Simulation summary

At the r2SCAN+SOC level, Al3Cu4 (R3) shows a DOS within ~0.4 eV of E_F of 0.257 states/eV per atom.
According to DFT (LDA), bismuth replacing tellurium in ZnAg2GeTe4 (I-42m) (substituted fraction x = 1/16) has a DOS within ~0.4 eV of E_F of 0.274 states/eV per atom.
According to DFT-PBEsol, Ga3Zn2AuY3 (P-62m) has a DOS within ~0.4 eV of E_F of 0.458 states/eV per atom.
At the DFT-r2SCAN level, NiSc2Mg2 (Fmmm) shows a DOS within ~0.4 eV of E_F of 0.595 states/eV per atom.
In the lab, Rh2CeSi2 (I4/mmm) shows an ordered moment of 1.5 μB (for Ce, elastic neutron scattering). According to v2-sregTM, Rh2CeSi2 (I4/mmm) has a DOS within ~0.4 eV of E_F of 1.042 states/eV per atom, an electron spin polarization in an energy window around E_F of 40.72 % and a maximum site-projected spin moment of 0.598 μ_B.
At the OFR2 level, iron replacing germanium in A15 Mo3Ge (Pm-3n) (substituted fraction x = 1/8) shows a DOS within ~0.4 eV of E_F of 0.545 states/eV per atom, an electron spin polarization in an energy window around E_F of -9.61 % and a maximum site-projected spin moment of 2.446 μ_B.
According to r2SCAN+rVV10, iodine replacing sulfur (4-fold site) in Co2BaS3 (Cmcm) (substituted fraction x = 1/12) has a DOS within ~0.4 eV of E_F of 0.465 states/eV per atom, an electron spin polarization in an energy window around E_F of -15.80 %, a total spin moment m_s of the cell of 17.06 μ_B and a maximum site-projected spin moment of 2.061 μ_B.
According to DFT-HSE06, V3C (Pnma) has a DOS within ~0.4 eV of E_F of 0.536 states/eV per atom.
At the DFT-PBEsol level, a neutral Se vacancy in Bi3Se3O (P63/m) (28-atom cell) shows a DOS within ~0.4 eV of E_F of 0.286 states/eV per atom.
At the SG4 level, ZnCu5Sc6 (Cmmm) shows a DOS within ~0.4 eV of E_F of 0.839 states/eV per atom.
According to HISS, P substituting for C (site 3 of 8) in TaNbC2 (R3m) (12.5% P) has a DOS within ~0.4 eV of E_F of 0.274 states/eV per atom.
According to DFT-r2SCAN, a neutral Pd vacancy (site 5 of 5) in TiPd14Sn (P4/mmm) (32-atom cell) has a DOS within ~0.4 eV of E_F of 0.894 states/eV per atom.
At the DFT-PBEsol level, a neutral In vacancy in Mg6LaIn2 (P4/mmm) (36-atom cell) shows a DOS within ~0.4 eV of E_F of 0.473 states/eV per atom.
At the DFT-r2SCAN level, bismuth replacing silicon in linzhiite (FeSi2) (substituted fraction x = 1/16) shows a DOS within ~0.4 eV of E_F of 0.267 states/eV per atom, an electron spin polarization in an energy window around E_F of 21.64 %, a total spin moment m_s of the cell of 3.174 μ_B and a maximum site-projected spin moment of 1.058 μ_B.
At the DFT-HSE06 level, indium replacing aluminum in AlAu2Ca (Pnma) (substituted fraction x = 1/8) shows a DOS within ~0.4 eV of E_F of 0.278 states/eV per atom.
According to GFN1-xTB (tight binding), P substituting for Si (site 7 of 7) in SiC (Cm) (14.3% P) has a DOS within ~0.4 eV of E_F of 0.088 states/eV per atom.
At the DFT-HSE06 level, P substituting for Sn (site 5 of 5) in Sn5Ge3Si4 (Pm) (1 in 10) shows a DOS within ~0.4 eV of E_F of 0.150 states/eV per atom.
According to r2SCAN+D3(BJ), arsenic replacing sulfur (site 3 of 7) in Mo3TaS7Se (P3m1) (substituted fraction x = 1/28) has a DOS within ~0.4 eV of E_F of 0.183 states/eV per atom.
According to DFT-PBEsol, a neutral Ge vacancy in Y2NiGe3 (P6/mmm) (24-atom cell) has a DOS within ~0.4 eV of E_F of 0.478 states/eV per atom.
According to MGGAC, a neutral magnesium-site vacancy in Bi3Mg4 (I-43d) (28-atom supercell) has a DOS within ~0.4 eV of E_F of 0.555 states/eV per atom.
According to DFT-r2SCAN, a neutral Cu vacancy (site 1 of 4) in Au2Cu4Sn3Bi3 (P3m1) (36-atom cell) has a DOS within ~0.4 eV of E_F of 0.409 states/eV per atom.
At the HISS level, AgPd2Ca3 (P4/mmm) shows a DOS within ~0.4 eV of E_F of 0.321 states/eV per atom.
At the mBEEF level, Zr2PdAl3 (P63/mmc) shows a DOS within ~0.4 eV of E_F of 0.834 states/eV per atom.
According to DFT-PBEsol, Rh2TiHfSi2 (Pmn2_1) has a DOS within ~0.4 eV of E_F of 0.676 states/eV per atom, a G_H of 102.1 GPa, a Young's modulus E in the Hill approximation of 262.5 GPa, a max. Γ phonon freq. (computed cell) of 400.3 1/cm, a formation energy referenced to the Pnma phases of TiRhSi and HfRhSi of 6.62 meV per atom and a Hill-averaged Poisson ratio of 0.285.
At the DFT-HSE06 level, hafnium replacing niobium in a sheet of Nb3Br8 (substituted fraction x = 1/9) (remark: doubtful: the average over energy may be far from the value at the Fermi level itself, and can even change the other way) shows a DOS within ~0.4 eV of E_F of 0.175 states/eV per atom.
According to DFT-r2SCAN, VCr2C2 (Cmc21) has a DOS within ~0.4 eV of E_F of 0.715 states/eV per atom and a formation energy referenced to the Cmcm phases of Cr3C2 and V3C2 of -12.40 meV per atom.
At the DFT-r2SCAN level, Pt12Mn3Hf (P4/mmm) shows a DOS within ~0.4 eV of E_F of 0.639 states/eV per atom, an electron spin polarization in an energy window around E_F of 17.08 % and a maximum site-projected spin moment of 4.183 μ_B.
At the DFT-HSE06 level, iridium replacing tungsten (8-fold site) in W2As3 (C2/m) (substituted fraction x = 1/12) shows a DOS within ~0.4 eV of E_F of 0.249 states/eV per atom.
At the DFT-r2SCAN level, zinc replacing gold in Au4Pd2Ca (I4/mmm) (substituted fraction x = 1/16) shows a DOS within ~0.4 eV of E_F of 0.316 states/eV per atom.
At the DFT-PBEsol level, a neutral zinc-site vacancy in Zn2Ag7Ca3 (C2/m) (36-atom supercell) shows a DOS within ~0.4 eV of E_F of 0.477 states/eV per atom.
At the MS-PBEl level, Al3Ni5 (Cmmm) shows a DOS within ~0.4 eV of E_F of 0.451 states/eV per atom.
At the DFT-PBEsol level, Nb4Sr3O12 (Im-3) shows a DOS within ~0.4 eV of E_F of 0.170 states/eV per atom.